With r2SCAN, we obtain for CaCO3 (P-1, No. 2) a bulk modulus of 64 GPa. Measurements on CaCO3 (R-3c) find a bulk modulus of 74.7 GPa (adiabatic). Calculations on Co2B2O5 (P-1, No. 2) with r²SCAN+U yield a largest atomic moment of 2.62 μB, a magnetisation of 0.00 T and a lead of parallel spins over the best other order of -4 meV per magnetic atom.